Relaxed structures from a DFT study of interstitial C in a stack of amorphous HfO2 between TiN(001) electrodes

They can include metastable forms and reference structures, such as a clean host or a free molecule. Learned potentials proposed many of the starting structures, and made any amorphous part.

A periodic cell (CHf53N65O106Ti65), relaxed in r2SCAN:
290
Lattice="10.79 0 0 0 10.79 0 -0.3902 -0.1193 27.2244" pbc="T T T"
Ti 2.419 0.708 0.047
N 4.494 1.152 0.047
Ti 5.715 5.712 0.02
N 7.787 6.144 0.049
N 1.165 6.931 0.03
Ti 3.255 7.332 0.043
N 0.336 0.307 0.061
Ti 6.544 1.668 0.064
N 8.643 1.982 0.066
Ti 10.711 2.305 0.082
Ti 8.18 4.058 0.051
Ti 1.633 4.915 0.05
Ti 9.864 6.545 0.084
Ti 7.329 8.134 0.054
Ti 0.774 9.028 0.098
Ti 4.88 9.87 0.072
Ti 9.089 10.767 0.109
N 2.414 0.728 2.128
Ti 4.488 1.145 2.13
N 6.56 1.571 2.127
Ti 8.642 1.98 2.15
N 10.719 2.386 2.127
Ti 2.019 2.793 2.093
N 4.072 3.222 2.08
Ti 6.137 3.634 2.084
N 8.217 4.055 2.124
Ti 10.308 4.471 2.087
N 1.588 4.869 2.11
Ti 3.637 5.297 2.093
N 5.724 5.711 2.086
Ti 7.803 6.134 2.139
N 9.879 6.538 2.141
Ti 1.167 6.935 2.138
N 3.244 7.365 2.112
Ti 5.327 7.786 2.125
N 7.387 8.205 2.115
Ti 9.46 8.607 2.086
Ti 2.832 9.441 2.057
N 4.898 9.863 2.131
Ti 6.963 10.297 2.067
N 9.055 10.699 2.147
Ti 0.34 0.322 2.161
N 0.755 9.027 2.155
Ti 2.409 0.719 4.232
N 4.486 1.145 4.241
Ti 6.572 1.549 4.232
N 8.64 1.973 4.245
Ti 10.71 2.388 4.231
Ti 4.069 3.223 4.2
N 6.145 3.637 4.2
Ti 8.223 4.046 4.23
N 10.303 4.463 4.228
Ti 1.592 4.879 4.209
N 3.654 5.296 4.216
Ti 5.719 5.71 4.214
N 7.811 6.128 4.231
N 1.17 6.954 4.231
Ti 3.236 7.38 4.229
N 5.322 7.787 4.214
Ti 7.404 8.217 4.237
N 9.47 8.617 4.245
N 2.831 9.45 4.243
Ti 4.899 9.859 4.234
N 6.979 10.275 4.232
N 0.34 0.317 4.277
N 1.998 2.803 4.26
Ti 9.892 6.541 4.25
Ti 0.758 9.04 4.255
Ti 9.056 10.69 4.267
N 6.569 1.547 6.345
Ti 8.646 1.967 6.341
N 4.076 3.222 6.267
Ti 6.177 3.624 6.283
N 8.232 4.043 6.328
Ti 3.66 5.305 6.347
N 5.739 5.711 6.301
Ti 7.815 6.13 6.336
Ti 1.144 6.957 6.316
N 3.245 7.382 6.321
Ti 5.349 7.796 6.298
N 7.409 8.202 6.34
N 4.908 9.862 6.349
Ti 0.35 0.345 6.399
N 2.408 0.731 6.384
Ti 4.469 1.143 6.365
N -0.078 2.392 6.401
Ti 1.981 2.8 6.4
Ti 10.317 4.458 6.352
N 1.584 4.888 6.377
N 9.887 6.536 6.356
Ti 9.476 8.615 6.38
N 0.754 9.041 6.363
Ti 2.839 9.456 6.416
Ti 6.978 10.259 6.379
N 9.059 10.685 6.391
Ti 4.204 3.285 8.249
Ti 3.279 7.328 8.319
Ti 6.577 1.534 8.443
N 6.155 3.63 8.372
Ti 8.194 3.992 8.389
N 10.31 4.465 8.445
Ti 5.717 5.736 8.368
Ti 9.941 6.505 8.438
N 1.177 6.976 8.437
N 5.33 7.79 8.401
Ti 7.397 8.217 8.405
Ti 0.739 8.981 8.417
Ti 4.937 9.827 8.413
Ti 2.404 0.744 8.514
N 4.519 1.145 8.482
N 8.593 1.952 8.507
N 2.028 2.856 8.511
Ti 1.53 5.021 8.53
N 3.67 5.296 8.544
N 7.812 6.106 8.478
N 9.492 8.606 8.54
N 2.838 9.414 8.544
Ti 9.043 10.684 8.484
N 0.34 0.344 8.589
Ti 10.557 2.426 8.556
N 6.975 10.231 8.564
C 2.732 2.711 9.65
O 8.164 4.031 10.444
O 5.716 5.724 10.404
O 6.503 1.339 10.541
O 10.356 2.281 10.513
O 7.615 8.138 10.472
O 0.748 9.152 10.519
O 1.685 5.227 10.592
Hf 7.677 5.963 10.641
O 9.808 6.482 10.578
O 4.773 10.087 10.587
Hf 4.253 1.575 10.731
Hf 2.855 9.179 10.697
O 9.007 10.619 10.664
O 2.398 0.399 10.78
Hf 3.79 5.2 10.837
O 3.464 7.302 11.07
Hf 0.286 0.559 11.215
Hf 9.7 8.485 11.176
Hf 6.73 9.907 11.234
Hf 8.259 2.209 11.295
O 4.44 3.44 11.646
Hf 0.536 5.575 12.195
O 5.7 8.504 12.532
O 8.32 9.024 12.632
O 7.613 6.125 12.673
O 1.269 1.403 12.782
O 9.582 1.544 12.806
O 7.243 3.04 12.796
O 10.43 7.385 12.791
O 2.598 9.177 12.832
O -0.106 9.91 12.806
O 7.018 0.305 12.884
O 4.266 1.298 12.854
O 4.159 5.54 12.929
O 9.992 4.315 12.976
O 1.869 4.018 13.073
Hf 3.978 7.508 13.31
Hf 3.839 3.535 13.624
O 1.799 6.6 13.554
Hf 2.725 0.357 13.7
Hf 7.188 7.793 13.802
Hf 8.947 10.663 13.814
Hf 7.763 4.507 13.898
Hf 0.39 2.861 13.959
Hf 0.787 8.415 14.156
Hf 6.015 0.704 14.664
O 5.487 7.237 14.718
O 2.47 2.156 14.798
O 4.38 10.232 14.756
O 7.331 9.437 14.977
O 5.016 2.364 15.112
O 6.226 4.727 15.099
O 7.98 1.167 15.16
O 2.927 7.851 15.204
O 1.712 10.09 15.189
O 8.167 6.545 15.35
O 9.879 9.559 15.329
O 8.932 3.872 15.387
O -0.118 1.513 15.477
O 3.439 4.506 15.499
O 0.559 4.599 15.452
Hf 2.051 5.93 15.587
O 0.272 7.145 15.833
Hf 9.737 5.503 16.42
Hf 6.194 6.228 16.398
Hf 3.727 9.39 16.468
Hf 8.994 2.27 16.619
Hf 3.528 2.616 16.566
Hf 0.379 10.607 16.648
O 6.16 -0.019 16.712
Hf 7.953 9.657 16.908
O 3.26 0.664 17.088
O 4.765 7.752 17.146
O 9.304 0.407 17.414
O 7.346 2.416 17.672
O 10.167 3.61 17.698
O 7.672 5.275 17.704
O 2.094 6.345 17.673
O 1.959 9.287 17.736
O 5.019 5.214 17.823
O 7.239 7.882 17.834
O 4.92 2.534 18.02
O 2.355 3.574 17.99
O 10.133 9.097 17.992
O 0.981 1.077 18.13
O 10.043 6.386 18.293
Hf 0.788 7.718 18.503
O 4.474 9.883 18.501
Hf 5.921 0.835 18.645
Hf 6.387 3.854 18.677
O 7.527 10.414 18.848
Hf 3.278 5.213 18.931
Hf 2.652 0.113 19.051
Hf 0.655 2.875 19.107
Hf 5.37 8.101 19.061
Hf 8.297 6.527 19.401
Hf 9.504 10.38 19.565
O 9.719 1.596 19.801
O 3.785 7.041 19.94
O 6.807 2.128 20.069
O 6.374 6.647 20.104
O 0.679 10.056 20.127
O 4.419 1.023 20.201
O 4.685 4.215 20.231
O 7.6 4.554 20.241
O 8.633 8.493 20.189
O 1.939 1.64 20.424
O 2.058 4.366 20.406
O 1.137 7.093 20.386
O 10.324 3.83 20.543
O 5.939 9.336 20.633
O 3.042 9.65 20.769
Hf 8.515 2.808 20.86
O 9.349 6.26 21.198
Hf 3.429 2.844 21.463
Hf 0.436 5.366 21.487
Hf 5.745 5.367 21.666
Hf 1.488 -0.015 21.833
Hf 2.78 7.641 21.754
Hf 7.646 9.074 21.842
Hf 4.701 10.452 21.81
O 9.047 10.627 21.81
O 3.281 0.969 22.567
O 4.97 3.508 22.696
O 4.171 6.18 22.661
O 6.649 7.25 22.657
O 8.409 2.384 22.778
O 1.716 6.233 22.818
O 4.242 8.682 22.802
O 2.222 3.546 22.947
O 1.687 9.116 22.924
O 7.082 4.788 23.014
O 6.425 10.386 22.964
O 0.533 1.222 23.054
O 10.078 4.813 23.114
Hf 8.543 6.204 23.063
O 8.99 8.21 23.108
Hf 9.423 0.994 23.578
Hf 2.963 5.227 24.279
Hf 5.178 7.555 24.292
Hf 1.731 2.378 24.644
Hf 5.943 3.598 24.583
Hf 2.34 9.273 24.942
O 5.129 5.553 24.987
O 3.087 7.251 24.991
O 8.574 10.522 24.962
O 6.128 1.62 25.074
O 10.364 2.307 25.065
O 3.619 3.304 25.095
Hf 9.858 4.318 25.095
O 9.265 6.394 25.057
O 6.949 8.282 25.124
Hf 9.223 8.477 25.112
O 4.554 9.542 25.137
Hf 6.404 10.45 25.062
O 2.136 0.5 25.169
O 7.871 3.896 25.239
O 1.208 4.556 25.152
O 0.354 8.929 25.223
N 1.619 2.638 27.079
N 5.742 3.559 27.066
N 2.444 9.293 27.127
Ti 3.688 3.094 27.2
N 9.917 4.335 27.205
N 3.255 5.179 27.185
N 4.933 7.654 27.196
N 9.053 8.519 27.219
N 6.578 10.209 27.18
